Calculated properties

reaction Cu(hfac)2* → Cu(hfac)* + hfac* on Al-terminated θ-CuAl2(001) precovered with 2.7 C2H5 per nm², 1.83 nm² cell, hfac: hexafluoroacetylacetonate | r²SCAN+rVV10//rev-vdW-DF2 (remark: the same calculation in rev-vdW-DF2 missed its lab check on clean surfaces' barriers; the surface itself rearranges; DFT didn't follow the whole path) | apparent activation energy relative to the gas-phase reactant: -5.82 eV
reaction cyclo[C(CCH)CHCHCHCHCH]* → cyclo[C(CCH)CCHCHCHCH]* + H* on Mo(110) precovered with 10.7 O per nm², surface cell area 1.12 nm² | rev-vdW-DF2 (remark: this method missed its lab check on clean surfaces' barriers; the layer has a lower arrangement that the search missed; the layer rearranges into a higher form than its reference, and a lower one may exist; any barrier to entering the layer is left out) | apparent activation energy relative to the gas-phase reactant: -2.30 eV
Al(iPr-amd)Cl2* → AlCl2* + iPr-amd* on Al/Ni-terminated NiAl(110), iPr-amd: N,N'-diisopropylacetamidinate | RPBE//rev-vdW-DF2 | apparent activation energy relative to the gas-phase reactant: 1.45 eV
Ru(acac)3* → Ru(acac)2* + acac* on Ru(10$\bar{1}$1), acac: acetylacetonate | r²SCAN+rVV10//rev-vdW-DF2 (remark: the same calculation in rev-vdW-DF2 missed its lab check) | apparent activation energy relative to the gas-phase reactant: -5.78 eV
Si$_{3}$H$_{8}$* dissociation into SiH$_{3}$SiH$_{2}$SiH$_{2}$* and H* on the Si-terminated C49-TiSi$_{2}$(021) surface (a < c < b) | RPBE//rev-vdW-DF2 (remark: the barrier may be too low, as DFT didn't follow the whole path) | apparent activation energy relative to the gas-phase reactant: 0.49 eV
NH$_{3}$(ads) → NH$_{2}$(ads) + H(ads) on acetylacetonate-covered Rh(111) (1.9 ligands/nm²), 1.57 nm² cell, acac: acetylacetonate | RPBE//rev-vdW-DF2 (remark: any barrier to entering the layer is left out) | apparent activation energy relative to the gas-phase reactant: 1.02 eV
surface reaction AlH$_{2}$(Me-amd)(ads) → AlH$_{2}$(ads) + Me-amd(ads) on Al/Ir-terminated IrAl(110), Me-amd: N,N'-dimethylacetamidinate | rev-vdW-DF2 (remark: this method missed its lab check; the barrier may be far too high, as the path may not begin at the reactant's lowest pose; DFT didn't follow the whole path) | apparent activation energy relative to the gas-phase reactant: -2.14 eV
reaction Co(EtCp)2* → Co(cyclo[C(CHCH3)CHCHCHCH])(EtCp)* + H* on Al/Co-terminated CoAl(110) precovered with 1.9 CH3CH(CH2)CH3 per nm², surface cell area 1.6 nm² | RPBE//rev-vdW-DF2 (remark: the program warned about an electronic state; any barrier to entering the layer is left out) | apparent activation energy relative to the gas-phase reactant: 1.66 eV
elementary step SiCl$_{3}$CH$_{3}$* → CH$_{3}$* + SiCl$_{3}$* over silicon-terminated ZrSi$_{2}$(021) indexed with c < a < b | RPBE//rev-vdW-DF2 | apparent activation energy relative to the gas-phase reactant: 2.42 eV
(CH3)2NNH2* dissociation into N(CH3)2* and NH2* on F-precovered Ir(111) (9.7 F/nm²), 1.03 nm² cell | optB88-vdW//rev-vdW-DF2 (remark: the same calculation in rev-vdW-DF2 missed its lab check on clean surfaces' barriers; the barrier may be too low, as DFT didn't follow the whole path; any barrier to entering the layer is left out) | apparent activation energy relative to the gas-phase reactant: -3.11 eV
SiBr$_{2}$I$_{2}$* → SiBrI$_{2}$* + Br* on the Si-terminated tetragonal MoSi$_{2}$(112) surface | optB88-vdW//rev-vdW-DF2 (remark: the same calculation in rev-vdW-DF2 missed its lab check; the barrier may be far too high, as the path may not begin at the reactant's lowest pose; the saddle is mainly another motion than the bond's breaking) | apparent activation energy relative to the gas-phase reactant: -0.60 eV
the reaction SiCl(CH3)3* → Si(CH3)3* + Cl* on Ni(111) | RPBE//rev-vdW-DF2 | apparent activation energy relative to the gas-phase reactant: 1.41 eV
elementary step *SiI$_{3}$OC(CH$_{3}$)(CHC(CH$_{3}$)(O)) → *SiI$_{2}$OC(CH$_{3}$)(CHC(CH$_{3}$)(O)) + *I on the Si termination of RhSi(011) (structure type MnP, cell axes b < a < c) | r²SCAN+rVV10//rev-vdW-DF2 (remark: the same calculation in rev-vdW-DF2 missed its lab check) | apparent activation energy relative to the gas-phase reactant: -2.26 eV
the reaction C6H6* → cyclo[CCHCHCHCHCH]* + H* on Al-terminated Al3Ti(110) | RPBE//rev-vdW-DF2 | apparent activation energy relative to the gas-phase reactant: 1.97 eV
SiH$_{3}$OCH(CH$_{2}$N(CH$_{3}$)$_{2}$)(CH$_{3}$)* → SiH$_{2}$OCH(CH$_{2}$N(CH$_{3}$)$_{2}$)(CH$_{3}$)* + H* on the Ni/Si-terminated NiSi(111) surface | RPBE//rev-vdW-DF2 (remark: the saddle has no imaginary mode on a rigid slab; it probably has a faster way to split; DFT didn't follow the whole path) | apparent activation energy relative to the gas-phase reactant: 1.05 eV